Relaxed structures from a DFT study of NO adsorbed on bare Cu(100)

They can include metastable forms and reference structures, such as a clean host or a free molecule. Learned potentials proposed many of the starting structures, and made any amorphous part.

A slab (Cu64NO), relaxed in rev-vdW-DF2 with the first 32 atoms held:
66
Lattice="10.204 0 0 0 10.204 0 0 0 22.2926" pbc="T T F"
Cu 1.276 1.276 5.067
Cu 3.826 1.276 5.067
Cu 6.378 1.276 5.067
Cu 8.928 1.276 5.067
Cu 1.276 3.826 5.067
Cu 3.826 3.826 5.067
Cu 6.378 3.826 5.067
Cu 8.928 3.826 5.067
Cu 1.276 6.378 5.067
Cu 3.826 6.378 5.067
Cu 6.378 6.378 5.067
Cu 8.928 6.378 5.067
Cu 1.276 8.928 5.067
Cu 3.826 8.928 5.067
Cu 6.378 8.928 5.067
Cu 8.928 8.928 5.067
Cu 0 0 6.87
Cu 2.551 0 6.87
Cu 5.102 0 6.87
Cu 7.653 0 6.87
Cu 0 2.551 6.87
Cu 2.551 2.551 6.87
Cu 5.102 2.551 6.87
Cu 7.653 2.551 6.87
Cu 0 5.102 6.87
Cu 2.551 5.102 6.87
Cu 5.102 5.102 6.87
Cu 7.653 5.102 6.87
Cu 0 7.653 6.87
Cu 2.551 7.653 6.87
Cu 5.102 7.653 6.87
Cu 7.653 7.653 6.87
Cu 6.378 6.378 8.598
Cu 1.276 1.276 8.685
Cu 3.825 1.276 8.681
Cu 6.378 1.276 8.677
Cu 8.93 1.276 8.681
Cu 1.276 3.824 8.681
Cu 3.834 3.834 8.703
Cu 6.378 3.837 8.694
Cu 8.921 3.834 8.703
Cu 1.276 6.378 8.677
Cu 3.837 6.378 8.695
Cu 8.918 6.378 8.694
Cu 1.276 8.93 8.681
Cu 3.834 8.921 8.703
Cu 6.378 8.918 8.694
Cu 8.921 8.921 8.703
Cu 0.003 0.003 10.445
Cu 2.549 0.002 10.445
Cu 5.102 0.004 10.442
Cu 7.653 0.003 10.442
Cu 0.003 2.549 10.445
Cu 2.549 2.549 10.445
Cu 5.102 2.548 10.442
Cu 7.654 2.548 10.442
Cu 0.004 5.102 10.442
Cu 2.548 5.101 10.442
Cu 0.004 7.653 10.442
Cu 2.549 7.654 10.442
Cu 5.101 5.101 10.495
Cu 7.655 5.1 10.495
Cu 5.1 7.656 10.496
Cu 7.656 7.656 10.495
N 6.38 6.378 11.569
O 6.378 6.376 12.802

A slab (Cu64NO), relaxed in vdW-DF2 with the first 32 atoms held:
66
Lattice="10.6168 0 0 0 10.6168 0 0 0 23.1946" pbc="T T F"
Cu 1.327 1.327 5.271
Cu 3.981 1.327 5.271
Cu 6.636 1.327 5.271
Cu 9.289 1.327 5.271
Cu 1.327 3.981 5.271
Cu 3.981 3.981 5.271
Cu 6.636 3.981 5.271
Cu 9.289 3.981 5.271
Cu 1.327 6.636 5.271
Cu 3.981 6.636 5.271
Cu 6.636 6.636 5.271
Cu 9.289 6.636 5.271
Cu 1.327 9.289 5.271
Cu 3.981 9.289 5.271
Cu 6.636 9.289 5.271
Cu 9.289 9.289 5.271
Cu 0 0 7.148
Cu 2.655 0 7.148
Cu 5.308 0 7.148
Cu 7.963 0 7.148
Cu 0 2.655 7.148
Cu 2.655 2.655 7.148
Cu 5.308 2.655 7.148
Cu 7.963 2.655 7.148
Cu 0 5.308 7.148
Cu 2.655 5.308 7.148
Cu 5.308 5.308 7.148
Cu 7.963 5.308 7.148
Cu 0 7.963 7.148
Cu 2.655 7.963 7.148
Cu 5.308 7.963 7.148
Cu 7.963 7.963 7.148
Cu 6.636 6.636 8.931
Cu 1.327 1.327 9.031
Cu 3.977 1.327 9.028
Cu 6.636 1.327 9.024
Cu 9.294 1.327 9.028
Cu 1.327 3.976 9.028
Cu 6.636 3.998 9.05
Cu 1.327 6.636 9.024
Cu 9.274 6.636 9.05
Cu 1.327 9.294 9.028
Cu 6.636 9.274 9.05
Cu 3.99 3.99 9.054
Cu 9.282 3.99 9.054
Cu 3.998 6.636 9.051
Cu 3.99 9.282 9.054
Cu 9.282 9.282 9.054
Cu 0.005 0.005 10.857
Cu 2.649 0.004 10.857
Cu 5.306 0.007 10.853
Cu 7.966 0.007 10.853
Cu 0.005 2.649 10.857
Cu 2.65 2.65 10.857
Cu 5.306 2.648 10.853
Cu 7.966 2.647 10.853
Cu 0.007 5.306 10.853
Cu 2.648 5.305 10.853
Cu 5.291 5.291 10.912
Cu 7.981 5.291 10.912
Cu 0.008 7.966 10.853
Cu 2.648 7.966 10.853
Cu 5.291 7.982 10.913
Cu 7.981 7.981 10.912
N 6.638 6.636 12.061
O 6.636 6.634 13.293

A slab (Cu64NO), relaxed in RPBE with the first 32 atoms held:
66
Lattice="10.3882 0 0 0 10.3882 0 0 0 22.6952" pbc="T T F"
Cu 1.299 1.299 5.158
Cu 3.895 1.299 5.158
Cu 6.493 1.299 5.158
Cu 9.089 1.299 5.158
Cu 1.299 3.895 5.158
Cu 3.895 3.895 5.158
Cu 6.493 3.895 5.158
Cu 9.089 3.895 5.158
Cu 1.299 6.493 5.158
Cu 3.895 6.493 5.158
Cu 6.493 6.493 5.158
Cu 9.089 6.493 5.158
Cu 1.299 9.089 5.158
Cu 3.895 9.089 5.158
Cu 6.493 9.089 5.158
Cu 9.089 9.089 5.158
Cu 0 0 6.994
Cu 2.598 0 6.994
Cu 5.194 0 6.994
Cu 7.792 0 6.994
Cu 0 2.598 6.994
Cu 2.598 2.598 6.994
Cu 5.194 2.598 6.994
Cu 7.792 2.598 6.994
Cu 0 5.194 6.994
Cu 2.598 5.194 6.994
Cu 5.194 5.194 6.994
Cu 7.792 5.194 6.994
Cu 0 7.792 6.994
Cu 2.598 7.792 6.994
Cu 5.194 7.792 6.994
Cu 7.792 7.792 6.994
Cu 6.493 6.493 8.748
Cu 1.299 1.299 8.84
Cu 3.894 1.299 8.837
Cu 6.493 1.299 8.833
Cu 9.092 1.299 8.837
Cu 1.299 3.893 8.837
Cu 1.299 6.493 8.833
Cu 1.299 9.092 8.837
Cu 3.905 3.905 8.86
Cu 6.493 3.909 8.852
Cu 9.081 3.905 8.86
Cu 3.909 6.493 8.853
Cu 9.076 6.493 8.852
Cu 3.905 9.081 8.86
Cu 6.493 9.076 8.852
Cu 9.081 9.081 8.86
Cu 0.003 0.003 10.623
Cu 2.594 0.002 10.623
Cu 5.194 0.004 10.618
Cu 7.792 0.003 10.618
Cu 0.003 2.594 10.623
Cu 2.594 2.594 10.623
Cu 5.194 2.594 10.618
Cu 7.792 2.594 10.618
Cu 0.004 5.194 10.618
Cu 2.594 5.193 10.618
Cu 0.005 7.792 10.618
Cu 2.595 7.792 10.618
Cu 5.197 5.197 10.679
Cu 7.789 5.197 10.679
Cu 5.197 7.79 10.68
Cu 7.79 7.79 10.679
N 6.495 6.493 11.799
O 6.493 6.491 13.034
